We ran DFT-PBE on orthorhombic ScNiB4 (space group Cmmm) and found that its magnetic moment per atom is 0.00 μ_B/atom.
We ran DFT-r2SCAN on rhombohedral TaMnCo4Al2 (space group R-3m) and found that its magnetic moment per atom is 0.75 μ_B/atom.
When orthorhombic SrLa2I6 (space group Fmmm) is calculated with r2SCAN+rVV10 (remark: the magnetic order is undecided), the magnetic moment per atom is 0.00 μ_B/atom.
When Tl3CdF5 (space group P4/nmm) is calculated with r2SCAN+rVV10, the magnetic moment per atom is 0.00 μ_B/atom.
We ran r2SCAN+rVV10 on rhombohedral RbTbSe2 (space group R-3m) (remark: 4f moments left out) and found that its magnetic moment per atom is 0.00 μ_B/atom.
We ran DFT-PBE on Mn5Rh7Te2 (space group R-3m) and found that its magnetic moment per atom is 0.00 μ_B/atom.
We ran r2SCAN+D4 on monoclinic NbSe2Br2 (space group C2/m) and found that its magnetic moment per atom is 0.00 μ_B/atom.
When tetragonal CaAu2O4 (space group I4_1/a) is calculated with r2SCAN+rVV10, the magnetic moment per atom is 0.00 μ_B/atom.
We ran DFT-r2SCAN on monoclinic LiPd2F5 (space group C2/c) and found that its magnetic moment per atom is 0.00 μ_B/atom.
We ran r2SCAN+U on CuZnFe4O8 (space group Cm) and found that its magnetic moment per atom is 0.79 μ_B/atom. Experimentally, Cu0.5Zn0.5Fe2O4 (alloy, Fd-3m) has a saturation moment per atom of 0.671 μB.
We ran r2SCANh on rhombohedral Y(IO3)2Cl (space group R-3m) and found that its magnetic moment per atom is 0.00 μ_B/atom.
We ran r2SCAN+rVV10 on trigonal AgErTe2 (space group P3m1) (remark: 4f moments left out) and found that its magnetic moment per atom is 0.00 μ_B/atom.
We ran r2SCAN+U on tetragonal CoPa2O6 (space group I4_1/acd) and found that its magnetic moment per atom is 0.00 μ_B/atom.
When cubic EuZrN2 (space group Fd-3m) is calculated with DFT-r2SCAN, the magnetic moment per atom is 1.69 μ_B/atom.
We ran DFT-r2SCAN on cubic Zr3TiCo4 (space group Im-3m) and found that its magnetic moment per atom is 0.48 μ_B/atom.
We ran r2SCAN+rVV10 on monoclinic ZnGaSbTe (space group Cm) and found that its magnetic moment per atom is 0.00 μ_B/atom.